{"formula": "liebenbergite (Ni2SiO4)", "xc": "r2SCAN+U shifted to the HSE06 gap", "direct-transition absorption onset at α = 1 × 10⁴ cm⁻¹ [eV]": 5.31, "theoretical onset–gap separation (E_onset − E_gap) [eV]": 0.19, "direct-transition absorption onset at α = 10 × 10⁴ cm⁻¹ [eV]": 5.56, "α at 589 nm (direct transitions only) [per μm]": 0.00, "theoretical maximum power conversion efficiency of a 0.5 μm thick solar cell from direct absorption [%]": 0.0}
{"formula": "Zn7Al", "sg": "P-6m2", "xc": "r²SCAN", "DOS at the Fermi level [per eV per atom]": 0.21}
{"formula": "ScSeS", "sg": "P-1", "xc": "r²SCAN", "Pugh's ductility index (B/G)": 1.75, "compressional wave velocity [km/s]": 4.99, "transverse sound velocity [km/s]": 2.84, "Debye-averaged speed of sound [km/s]": 3.16, "Debye temperature T_D [K]": 339, "κ_L,min [W m⁻¹ K⁻¹]": 0.77}
{"formula": "Y2Ni2Pt5Cu", "sg": "P4/mbm", "xc": "r²SCAN", "atomic volume [Å³/atom]": 16}